Computed values

- Ca3AlSi3 (Imm2): r2SCAN volume 23 Å³ per atom